Q: What does PET-MAD-S 1.6 (machine-learned potential) give for KSnH in P21/m (remark: without LO-TO splitting)?
A: The highest zone-center phonon frequency is 1542 cm⁻¹.

Task: estimate the r²SCAN result for Pb2O3 in P21/c (remark: without LO-TO splitting).
Answer: highest zone-center phonon frequency 565 cm⁻¹

Task: estimate the GGA-PBEsol result for wurtzite-stannite Cu2MgSiSe4 (-1.2% uniaxial strain along [010]) (remark: without LO-TO splitting).
Answer: highest zone-center phonon frequency 414 cm⁻¹

Task: estimate the r²SCAN result for tetragonal ScLuO2S in P4mm (on the lattice of LaScO2S) (remark: without LO-TO splitting).
Answer: highest zone-center phonon frequency 498 cm⁻¹

Task: estimate the HSE result for orthorhombic AlGa3PSb3 in Amm2 (remark: without LO-TO splitting).
Answer: highest zone-center phonon frequency 359 cm⁻¹

Task: estimate the Stillinger-Weber (force field) result for Cd4SSe3 in R3m (remark: without LO-TO splitting).
Answer: highest zone-center phonon frequency 359 cm⁻¹

Task: estimate the MACE-MPA-0 (machine-learned potential) result for cubic magnesium rhodium boride MgRh3B in Pm-3m (remark: without LO-TO splitting).
Answer: highest zone-center phonon frequency 526 cm⁻¹

Task: estimate the GGA-PBEsol result for tetragonal GdSeF in P4/nmm (remark: without LO-TO splitting).
Answer: highest zone-center phonon frequency 301 cm⁻¹

Q: What does HSE give for GaVO4 in I41/a (remark: doubtful: it relaxed to a cell whose proportions differ from the given one's by over 8%; without LO-TO splitting)?
A: The highest zone-center phonon frequency is 894 cm⁻¹.

Q: What does GGA-PBEsol give for orthorhombic indium aluminum arsenide In2AlAs3 in C2221 (remark: without LO-TO splitting)?
A: The highest zone-center phonon frequency is 344 cm⁻¹.

Task: estimate the HSE06+D3(BJ) result for N2S3O2 in C2/c (at 4 GPa) (remark: without LO-TO splitting).
Answer: highest zone-center phonon frequency 1267 cm⁻¹

Q: What does GGA-PBEsol give for trigonal Cd3ZnSTe3 in P3m1 (remark: without LO-TO splitting)?
A: The highest zone-center phonon frequency is 274 cm⁻¹.

Task: estimate the MACE-MPA-0 (machine-learned potential) result for tetragonal hafnium palladium copper silicide HfPdCuSi2 in I-4m2 (remark: without LO-TO splitting).
Answer: highest zone-center phonon frequency 507 cm⁻¹

Task: estimate the EAM (force field) result for cubic Ti-Ag-Al compound TiAg2Al in Fm-3m (remark: without LO-TO splitting).
Answer: highest zone-center phonon frequency 208 cm⁻¹

Q: What does GGA-PBEsol give for orthorhombic Li2SiSSe2 in Cmc21 (on the lattice of Li2GeSSe2) (remark: without LO-TO splitting)?
A: The highest zone-center phonon frequency is 466 cm⁻¹.

Q: What does GGA-PBEsol give for tetragonal Zr-W-In compound Zr2WIn in P4/mmm (remark: without LO-TO splitting)?
A: The highest zone-center phonon frequency is 221 cm⁻¹.